{"formula": "LiNbO3-type MgTiO3", "sg": "R3c", "case": "+2% biaxial strain in the (0001) plane", "xc": "PBEsol", "direction-averaged hole mass m_h (harmonic mean) [m₀]": 2.152, "E(ε) − E(0) [meV atom⁻¹]": 9.197, "average in-plane stress (tensile positive) [GPa]": 7.092}
{"formula": "SrB2PtO6", "sg": "R-3", "case": "-1.2% biaxial strain in the (0001) plane", "xc": "LDA", "direction-averaged hole mass m_h (harmonic mean) [m₀]": 1.942, "E(ε) − E(0) [meV atom⁻¹]": 2.154, "average in-plane stress (tensile positive) [GPa]": -2.591}
{"formula": "CaTe2O5", "sg": "C2/c", "xc": "PBEsol", "direction-averaged hole mass m_h (harmonic mean) [m₀]": 2.182}
{"formula": "CuBSSe", "sg": "Cc", "xc": "r2SCAN", "direction-averaged hole mass m_h (harmonic mean) [m₀]": 0.400}
{"formula": "Mg4CdSe2Te3", "sg": "R3m", "xc": "PBEsol", "direction-averaged hole mass m_h (harmonic mean) [m₀]": 0.430}
{"formula": "AsOFCl2", "sg": "P21/c", "case": "at 2 GPa", "xc": "r2SCAN+D3(BJ)", "remark": "doubtful", "direction-averaged hole mass m_h (harmonic mean) [m₀]": 4.586}
{"formula": "Mg2CdHgTe4", "sg": "I-4", "case": "-3% biaxial strain in the (001) plane", "xc": "GLLB-SC", "direction-averaged hole mass m_h (harmonic mean) [m₀]": 0.332}
{"formula": "CsNaMnH6", "sg": "F-43m", "xc": "PBEsol", "remark": "doubtful", "direction-averaged hole mass m_h (harmonic mean) [m₀]": 1.601}
{"formula": "Y2CrAlO6", "sg": "P4/mmm", "xc": "r2SCAN+rVV10", "remark": "not the ground state", "direction-averaged hole mass m_h (harmonic mean) [m₀]": 1.545, "maximum local spin moment [μ_B]": 2.391}
{"formula": "MgCd3SeTe3", "sg": "Cm", "xc": "HLE17", "direction-averaged hole mass m_h (harmonic mean) [m₀]": 0.419}
{"formula": "Cd3Hg2S4Se", "sg": "I-4m2", "xc": "v2-sregTM", "direction-averaged hole mass m_h (harmonic mean) [m₀]": 0.172}
{"formula": "ZnWO4", "sg": "P2/c", "case": "-2% biaxial strain in the (010) plane", "xc": "PBEsol", "direction-averaged hole mass m_h (harmonic mean) [m₀]": 0.993, "E(ε) − E(0) [meV atom⁻¹]": 7.502, "average in-plane stress (tensile positive) [GPa]": -5.303}
{"formula": "Li2ZnBr2I2", "sg": "P1", "xc": "r2SCAN", "direction-averaged hole mass m_h (harmonic mean) [m₀]": 1.204, "G_H [GPa]": 6.60, "Hill-averaged Young's modulus [GPa]": 17.08, "Poisson's ratio (Voigt–Reuss–Hill average)": 0.293, "polycrystalline longitudinal sound velocity [km/s]": 2.457}
{"formula": "BaZrO3 (barium zirconate)", "sg": "P21/m", "xc": "r2SCAN", "remark": "doubtful", "direction-averaged hole mass m_h (harmonic mean) [m₀]": 3.892}
{"formula": "ZrSn2S6", "sg": "P-3m1", "xc": "r2SCAN+rVV10", "direction-averaged hole mass m_h (harmonic mean) [m₀]": 0.995}
{"formula": "orthorhombic bismuth selenide", "case": "-1.5% biaxial strain in the (001) plane", "expt.": "unstrained Bi2Se3 (R-3m): hole mass = 0.12 m_e", "xc": "PBEsol", "remark": "doubtful", "direction-averaged hole mass m_h (harmonic mean) [m₀]": 0.314}
{"formula": "AlBN2", "sg": "P-4m2", "case": "+3% biaxial strain in the (110) plane", "xc": "PBEsol", "direction-averaged hole mass m_h (harmonic mean) [m₀]": 0.777, "E(ε) − E(0) [meV atom⁻¹]": 20.08, "average in-plane stress (tensile positive) [GPa]": 13.08}
{"formula": "Pb4CdTe5", "sg": "P-6m2", "xc": "r2SCAN", "remark": "doubtful: the gap is so narrow that the bands may be inverted", "direction-averaged hole mass m_h (harmonic mean) [m₀]": 0.200}
{"formula": "C8H10N2", "sg": "P21/c", "xc": "TASK", "direction-averaged hole mass m_h (harmonic mean) [m₀]": 1.755}
{"formula": "SrGaSiH", "sg": "P3m1", "case": "+2.4% biaxial strain in the (10-10) plane, other dimensions held", "xc": "HSE06", "remark": "doubtful: two programs disagree under PBEsol", "direction-averaged hole mass m_h (harmonic mean) [m₀]": 0.202}
{"formula": "KNaSr2Cl6", "sg": "R3", "case": "-2.4% biaxial strain in the (10-10) plane, other dimensions held", "xc": "r2SCAN", "remark": "doubtful", "direction-averaged hole mass m_h (harmonic mean) [m₀]": 1.573}
{"formula": "Mg2CdZnTe4", "sg": "C2", "xc": "SCAN+rVV10", "direction-averaged hole mass m_h (harmonic mean) [m₀]": 0.323}
{"formula": "LaFCl2", "sg": "R3m", "case": "+0.5% uniaxial strain along [1-100]", "xc": "HSE06+D3", "direction-averaged hole mass m_h (harmonic mean) [m₀]": 1.229, "E(ε) − E(0) [meV atom⁻¹]": 0.154, "uniaxial stress (tension positive) [GPa]": 0.378}
{"formula": "HgO", "sg": "P3221", "case": "-1.5% biaxial strain in the (10-10) plane", "xc": "r2SCAN-L", "remark": "doubtful", "direction-averaged hole mass m_h (harmonic mean) [m₀]": 1.762}